First-principles data

Q: What does LDA give for hexagonal aluminium nitride (AlN) (space group P-6m2)?
A: The ΔE relative to the WZ phase is 787.5 meV atom⁻¹.

Q: What does HSE06 give for trigonal K2Sn2AsSb (space group P3m1) (remark: doubtful: the step to a band edge, which was taken from another method's bands, may not hold here)?
A: The computed E_g^dir is 0.507 eV.

Task: estimate the PBE+D3(BJ) result for orthorhombic B2NP (space group Cmm2).
Answer: lowest zone-center optical phonon frequency (negative if imaginary) 69.00 1/cm

Task: estimate the vdW-DF result for WTa3S3Se5 (space group Pm).
Answer: ΔH_f -0.9 eV atom⁻¹

Task: estimate the PBE+D3(BJ) result for NbSnSe2Te2 (space group P-6m2) (at 3 GPa).
Answer: V/N 24 Å³/atom

Task: estimate the PBEsol result for tetragonal RuAl2 (space group I4/mmm) (at 12 GPa).
Answer: lowest zone-center optical phonon frequency (negative if imaginary) 291.1 1/cm

Q: What does PBE give for tetragonal Ni4MnCu3 (space group I4/mmm)?
A: The ΔH_f is 0.0 eV atom⁻¹.

Task: estimate the r2SCAN result for monoclinic Al2SiO5 (space group C2/c) (remark: doubtful: it includes the strain energy of another functional's geometry).
Answer: ΔH_f -3.2 eV atom⁻¹
When Al2SiO5 (sillimanite, Pnma) is measured, the formation enthalpy is -2587.8 kJ/mol (298 K).

Q: What does PBE give for rhombohedral Pd4Al3Ge (space group R3)?
A: The mean density of states in a window of roughly ±0.2 eV centred on E_F is 0.212 states/eV per atom.

Q: What does r2SCAN give for tetragonal ZrMn4Al8 (space group I4/mmm) (at 6 GPa)?
A: The lattice constant a is 8.537 Å, the unit cell dimension c is 4.784 Å, the ρ_calc is 5.018 g/cc, the mean NN distance is 2.510 Å, the d_min(Zr–first shell) is 2.919 Å and the longest Zr bond length in the first coordination shell is 3.247 Å.

Q: What does LDA give for orthorhombic AgCuSn2 (space group Pnnm)?
A: The computed energy gap is 0.0 eV.

Task: estimate the LDA (VWN) result for rhombohedral Sb2STe2 (space group R3m).
Answer: computed E_g^dir 0.448 eV

Q: What does PBE+D3(BJ) give for trigonal TiMoS2Se2 (space group P3m1) (on the lattice of WMoS2Se2)?
A: The mean NN distance is 2.437 Å and the average distance from the Ti site to its 6 nearest neighbors is 2.458 Å.

Q: What does MACE-MPA-0 (machine-learned potential) give for tetragonal BaPbTi2O6 (space group P4/mmm)?
A: The V/N is 13 Å³/atom.

Q: What does HSE06@PBE give for orthorhombic YIn2N3 (space group Immm) (+1.6% biaxial strain in the (001) plane)?
A: The computed energy gap is 1.0 eV.

Task: estimate the HSE06 result for ScGa3O6 (space group Cm) (+2.4% biaxial strain in the (001) plane).
Answer: computed E_g^dir 4.448 eV